Computed values

When Zr4Si2CN (P-3m1) is calculated with DFT-HSE06 (remark: without LO-TO splitting), the top optical phonon is 581 cm⁻¹.
When Y2ZnSnN4 (Pm) is calculated with PET-OMAD-S (machine-learned potential) (remark: without LO-TO splitting), the top optical phonon is 612 cm⁻¹.
When ZrNbPd2Si4 (Pm) is calculated with PET-OMAD-S (machine-learned potential) (remark: without LO-TO splitting), the top optical phonon is 423 cm⁻¹.
When Li4Pb2S5O (Cm) is calculated with SevenNet-0 (machine-learned potential) (remark: without LO-TO splitting), the top optical phonon is 396 cm⁻¹.
We ran DFT-PBEsol on TaFe2P2 (P-3m1) (remark: without LO-TO splitting) and found that its top optical phonon is 474 cm⁻¹.
When MgNi2B2 (I4/mmm) is calculated with DFT-HSE06 (remark: without LO-TO splitting), the top optical phonon is 715 cm⁻¹.
We ran DFT-PBEsol on Ba2CoLiN (P4/mmm) (remark: without LO-TO splitting) and found that its top optical phonon is 773 cm⁻¹.
We ran DFT-PBEsol on SiP2O7 (P63/m) (+1% biaxial strain in the (0001) plane) (remark: without LO-TO splitting) and found that its top optical phonon is 1258 cm⁻¹. When unstrained SiP2O7 (cubic, Pa-3) is measured, the highest zone-centre phonon is 1234 cm⁻¹ (polycrystal, Ag mode, Raman spectroscopy).
We ran PET-OMAD-S (machine-learned potential) on LaTa2Si2 (I4/mmm) (remark: without LO-TO splitting) and found that its top optical phonon is 353 cm⁻¹.
When In4BPAs4 (Imm2) is calculated with SevenNet-0 (machine-learned potential) (remark: without LO-TO splitting), the top optical phonon is 579 cm⁻¹.
We ran MACE-MPA-0 (machine-learned potential) on AuAgPd6In4 (P3m1) (remark: without LO-TO splitting) and found that its top optical phonon is 170 cm⁻¹.
We ran PET-OMat-S (machine-learned potential) on Ir2CoCuAl2 (P4mm) (remark: without LO-TO splitting) and found that its top optical phonon is 406 cm⁻¹.
We ran rVV10 on HfMoPtS6 (Cm) (remark: without LO-TO splitting) and found that its top optical phonon is 343 cm⁻¹.
We ran PET-OMat-S (machine-learned potential) on MnSO4 (Cmcm) (-3.6% biaxial strain in the (001) plane) (remark: without LO-TO splitting) and found that its top optical phonon is 1181 cm⁻¹.
When TaCl3Br (C2/m) is calculated with SevenNet-0+D3(BJ) (machine-learned potential) (remark: without LO-TO splitting), the top optical phonon is 347 cm⁻¹.
We ran MACE-MPA-0 (machine-learned potential) on CaMgLa2O5 (Immm) (remark: without LO-TO splitting) and found that its top optical phonon is 730 cm⁻¹.
When In4Hf2SiO12 (P1) is calculated with PET-MAD-S 1.6 (machine-learned potential) (remark: without LO-TO splitting), the top optical phonon is 805 cm⁻¹.
We ran DFT (LDA) on Cs2RbIrO6 (Fm-3m) (remark: without LO-TO splitting) and found that its top optical phonon is 818 cm⁻¹.
When BaSrPBr (R3m) is calculated with PET-OMat-S (machine-learned potential) (remark: without LO-TO splitting), the top optical phonon is 220 cm⁻¹.
When Cd2SeTe (P-4m2) (+3% uniaxial strain along [100]) is calculated with DFT-PBEsol (remark: without LO-TO splitting), the top optical phonon is 169 cm⁻¹.
When WRh2Al (P4/mmm) is calculated with DFT (LDA) (remark: without LO-TO splitting), the top optical phonon is 352 cm⁻¹.
We ran MACE-MPA-0 (machine-learned potential) on Ir5Sn2 (P4/mmm) (remark: without LO-TO splitting) and found that its top optical phonon is 185 cm⁻¹.
We ran DFT-r2SCAN on MgCd3Se3Te (Amm2) (remark: without LO-TO splitting) and found that its top optical phonon is 257 cm⁻¹.
We ran DFT-PBEsol on LaCuZnGe2 (I-4m2) (remark: without LO-TO splitting) and found that its top optical phonon is 239 cm⁻¹.
We ran PET-OMat-S (machine-learned potential) on MgFeIr2 (Fm-3m) (remark: without LO-TO splitting) and found that its top optical phonon is 348 cm⁻¹.
We ran MACE-MPA-0 (machine-learned potential) on SrTlB2O6 (R-3) (remark: without LO-TO splitting) and found that its top optical phonon is 1044 cm⁻¹.
We ran MACE-MPA-0 (machine-learned potential) on ErSc2Ga4 (I4/mmm) (remark: without LO-TO splitting) and found that its top optical phonon is 237 cm⁻¹.
We ran SevenNet-l3i5 (machine-learned potential) on NbAu6Ag (C2/m) (remark: without LO-TO splitting) and found that its top optical phonon is 144 cm⁻¹.
We ran SevenNet-0 (machine-learned potential) on CaCu6As2 (P4/mmm) (remark: without LO-TO splitting) and found that its top optical phonon is 226 cm⁻¹.
We ran SevenNet-0 (machine-learned potential) on WP4 (C2/c) (remark: without LO-TO splitting) and found that its top optical phonon is 420 cm⁻¹.
We ran PET-OMat-S (machine-learned potential) on MgCdC2N4 (R-3m) (remark: without LO-TO splitting) and found that its top optical phonon is 2257 cm⁻¹.
We ran PET-MAD-S 1.6 (machine-learned potential) on Ge4SSe2Te (R3m) (remark: without LO-TO splitting) and found that its top optical phonon is 253 cm⁻¹.